Calculated properties

Rh at the bcc Mo Σ9 (114)[1-10] symmetric tilt GB, preferred segregation site, areal solute density 1/0.84 nm⁻² | r2SCAN | shortest Rh-Mo distance from the solute: 2.51 Å | atoms-in-molecules (AIM) charge of the Rh solute atom: -1.17 e | Voronoi atomic volume of segregated Rh: 14.8 Å3